Formula; Space group; System; Method; Density of states within about 0.4 eV of the Fermi level [states/eV per atom]
SnGe4Si; Pm, monoclinic; lead-for-tin substitution (next to 3 Ge and 1 Si), site fraction 1/4; HSE; 0.028
VMo4Si10; I4/mmm, tetragonal; -; r2SCAN+D3(BJ)-ATM+SOC; 0.196
MoVS4; -; neutral V-on-Mo antisite in a sheet, 36-atom cell; GGA-PBEsol; 0.561
HfTiV8Si6; C2, monoclinic; -; HISS; 0.487
TiWNi2Si2; P21/m; Mn substituting for Ni (site 2 of 2), 1 in 8; HSE; 0.373
Mo2NiAl5; P4/mmm, tetragonal; neutral nickel-on-aluminum antisite (next to 8 Al and 4 Mo), simulation box of 32 atoms; r²SCAN; 0.719
FeSi-type PtAl; -; -; HSE; 0.178
6R-TaS2; -; fluorine-for-sulfur substitution (site 4 of 4), site fraction 1/16; optB88-vdW; 0.548